Within rev-vdW-DF2//r2SCAN+rVV10, tetrakis(dimethylamido)hafnium adsorbed on a full inhibitor layer of butanal (bound by butanal → C4H7O* + ½ H2; 3.8 per nm²), less one molecule per cell, on clean Ru(0001) surface (1.57 nm² cell) (remark: not checked against measurements) is found to have an energy of molecular adsorption, with negative values meaning bound of -0.55 eV.
MoO2Cl2 adsorbed on a full inhibitor layer of pyridine (bound by pyridine → pyridine*; 2.1 per nm²), less one molecule per cell, on a-SiO₂ (4.1 OH/nm²) (1.45 nm² cell) was studied in r2SCAN+rVV10 (remark: not checked against measurements; one patch of a glass that a learned potential made; the slab has a lower form), where its energy of molecular adsorption, with negative values meaning bound equals -1.10 eV.